Calculated properties

formula	symmetry	case	theory	remark	highest phonon wavenumber at q = 0 (without LO–TO splitting) [cm^-1]
rhombohedral InAl3AsBi3	R3m	-	r2SCAN meta-GGA	without LO-TO splitting	342
monoclinic Cu2B2S3Se	C2	-2% isotropic strain within the (001) plane	DFT (PBEsol)	without LO-TO splitting	678